compound	symmetry	case	theory	remark	change in relaxed cleavage energy per molybdenum atom (energy of segregation from the crystal to the cleaved surface, negative means embrittlement) [eV]	relative change in relaxed work of separation with respect to the pure crystal [%]
Al	Fm-3m	cleavage through a sheet of Mo on Al sites in the (111) plane, 3.63 Mo per nm² or 1 per 4 primitive cells of the plane, neutral cell, cut between atomic planes 2.30 Å apart	r2SCAN+rVV10 on r2SCAN geometries	the same calculation in r2SCAN missed its lab check	0.49	13.1
copper	Fm3̄m, no. 225	cleavage along a (111) plane doped with Mo at Cu sites, Mo areal density 4.52 nm⁻², i.e. 1 per 4 in-plane primitive cells, uncharged cell, interlayer spacing 2.06 Å at the cut	r2SCAN+rVV10 on r2SCAN geometries	the same calculation in r2SCAN missed its lab check	0.02	0.4